{"compound": "yttrium magnesium platinum germanide (Y₃Mg₃PtGe₂)", "space_group": "P6̄2m, No. 189", "method": "r2SCAN", "Im ε_inter at ħω = 3 eV": 14, "Im ε_inter at ħω = 5 eV": 7.3}
{"compound": "lanthanum gold antimonide (La₂AuSb₄)", "space_group": "P4̄m2, No. 115", "method": "r2SCAN+rVV10", "colour parameter L*": 70, "CIELAB red-green coordinate a*": -1, "yellowness (b*)": -1, "colour coordinate C* (CIELAB)": 1}
{"compound": "Nb-Mo-Rh compound Nb₄Mo₃Rh", "space_group": "Pmmm, No. 47", "method": "r2SCAN", "Nb 4d orbital occupancy per atom": 4.1, "centroid of the occupied Nb 4d PDOS (E_F = 0) [eV]": -2.48, "Mo 4d orbital occupancy per atom": 5.3, "centroid of the occupied Mo 4d PDOS (E_F = 0) [eV]": -2.18, "Rh 4d orbital occupancy per atom": 8.2, "centroid of the occupied Rh 4d PDOS (E_F = 0) [eV]": -3.43}
{"compound": "rubidium potassium ruthenium oxide (Rb₂KRuO₄)", "space_group": "C2, No. 5", "method": "r2SCAN", "O 2p orbital occupancy per atom": 5.0, "normalized first moment of the occupied O 2p projected density of states about the VBM [eV]": -4.01}
{"compound": "nickel iridium zinc boride (Ni₂IrZnB)", "space_group": "P4/mmm, No. 123", "method": "r2SCAN", "computed VBM–CBM gap [eV]": 0.00}
{"compound": "iridium boride (Ir₂B)", "space_group": "P6₃/mmc, No. 194", "method": "r2SCAN", "density ρ [g cm⁻³]": 18.5}
{"compound": "lithium cadmium protactinium sulfide (LiCdPaS₄)", "space_group": "Imma, No. 74", "method": "r2SCAN", "Pa-site V_zz [×10²¹ V/m²]": 22.8, "asymmetry parameter η of the Pa EFG tensor": 0.30}
{"compound": "kononovite (NaMgSO₄F)", "method": "r2SCAN", "S 3p orbital occupancy per atom": 1.2, "normalized first moment of the occupied S 3p projected density of states about the VBM [eV]": -6.00, "O 2p orbital occupancy per atom": 5.0, "normalized first moment of the occupied O 2p projected density of states about the VBM [eV]": -2.64, "F 2p orbital occupancy per atom": 5.9, "normalized first moment of the occupied F 2p projected density of states about the VBM [eV]": -2.68}
{"compound": "copper lead phosphide (Cu₄PbP₁₀)", "space_group": "R3m, No. 160", "method": "r2SCAN", "energy above the convex hull [meV per atom]": 0.0, "atomization energy per atom [eV/atom]": 3.67, "density ρ [g cm⁻³]": 4.60, "E_form (SOC) [eV/atom]": -0.174}
{"compound": "K3LuSb2O6", "space_group": "P-3m1", "method": "r2SCAN shifted to the HSE06 gap", "absorption threshold for vertical transitions at α = 1 μm⁻¹ [eV]": 4.23, "computed offset of the absorption onset above the band gap [eV]": 0.52, "absorption threshold for vertical transitions at α = 10 μm⁻¹ [eV]": 4.40, "direct optical absorption coefficient α at λ = 589 nm [per μm]": 0.00, "ideal solar conversion efficiency of a 0.5 micron thick PV cell without phonon-assisted absorption [%]": 0.0}
{"compound": "rubidium cerium dysprosium sulfide (Rb₂Ce₂DyS₆)", "space_group": "C2/m, No. 12", "method": "HSE06", "remark": "4f levels left out", "computed VBM–CBM gap [eV]": 0.00}
{"compound": "Pt-Ag compound Pt₅Ag₃", "space_group": "C2/m, No. 12", "method": "r2SCAN", "plasma frequency ω_p [eV]": 4.87, "√⟨v_F²⟩ [×10⁵ m/s]": 4.04, "bulk resistivity × electron mean free path [×10⁻¹⁶ Ω m²]": 9.89, "minimum plasma energy ħω_p [eV]": 3.71, "Drude plasma energy (maximum over directions) [eV]": 6.16, "ρ_0λ along the best axis [×10⁻¹⁶ Ω m²]": 6.31}
{"compound": "thallium lead vanadium bromide (TlPbVBr₆)", "space_group": "P312, No. 149", "method": "HSE06", "magnitude of the largest V magnetic moment within atomic spheres [μB]": 1.85}
{"compound": "Mg-Au compound Mg₃Au₇", "space_group": "C2/m, No. 12", "method": "r2SCAN", "mean atomic volume [Å³/atom]": 17.3}
{"compound": "Sr2ScIr4Sn3", "space_group": "P-4m2", "method": "r2SCAN", "Sr-site V_zz [×10²¹ V/m²]": 1.72, "asymmetry parameter η of the Sr EFG tensor": 0.53, "size of the Sr NMR quadrupolar coupling C_Q [MHz]": 12.7, "highest nuclear quadrupole resonance frequency of strontium [MHz]": 2.06, "Sc-site V_zz [×10²¹ V/m²]": 1.90, "asymmetry parameter η of the Sc EFG tensor": 0.00}
{"compound": "TcCl₂F₂", "space_group": "Immm, No. 71", "method": "r2SCAN+rVV10", "energy above the convex hull [meV per atom]": 63, "atomization energy per atom [eV/atom]": 3.86, "density ρ [g cm⁻³]": 3.97}
{"compound": "Bi₆MgO₂₀As₄", "space_group": "P1̄, No. 2", "method": "r2SCAN", "average Bader volume of Bi [Å3]": 19.0, "average Bader volume of Mg [Å3]": 5.4, "average Bader volume of As [Å3]": 7.8, "average Bader volume of O [Å3]": 14.7}
{"compound": "Ba-Mg-Au-Ga compound Ba₃Mg₂Au₄Ga₂", "space_group": "P3̄m1, No. 164", "method": "r2SCAN", "width of the hyperbolic region [eV]": 0.00, "⟨ε_2^inter⟩ (800–2500 nm)": 31}
{"compound": "V2Mn3Al3", "space_group": "Immm", "method": "r2SCAN", "magnetic moment [μB per atom]": 0.00}
{"compound": "Ti-Nb-Ir compound TiNb₄Ir₅", "space_group": "P4/mmm, No. 123", "method": "r2SCAN", "Ti-site V_zz [×10²¹ V/m²]": 0.56, "asymmetry parameter η of the Ti EFG tensor": 0.00, "size of the Ti NMR quadrupolar coupling C_Q [MHz]": 3.32, "highest nuclear quadrupole resonance frequency of titanium [MHz]": 0.711}
{"compound": "lead manganese tin bromide (Pb₂MnSnBr₈)", "space_group": "P2/m, No. 10", "method": "r2SCAN+U+rVV10 shifted to the HSE06 gap", "RI at 589 nm (45° from the c axis)": 2.31, "n (E ∥ b, λ = 589 nm)": 2.35, "589 nm refractive index along an indicatrix axis inclined at 44° to a": 2.38}
{"compound": "C9H10N6O9Zn", "space_group": "P-1", "method": "r2SCAN+rVV10", "average Bader volume of Zn [Å3]": 9.5, "average Bader volume of C [Å3]": 9.0, "average Bader volume of O [Å3]": 16.1, "average Bader volume of N [Å3]": 9.8, "average Bader volume of H [Å3]": 4.6}
{"compound": "lithium magnesium ruthenium oxide (Li₂MgRuO₄)", "space_group": "P2/m, No. 10", "method": "r2SCAN", "b-axis hole mass m_h,b [m_0]": 1.5, "effective hole mass m_h parallel to [101] [m_0]": 2.7}
{"compound": "Pd2CuAu", "space_group": "Fm-3m", "method": "r2SCAN", "ΔH_f [eV/atom]": -0.06}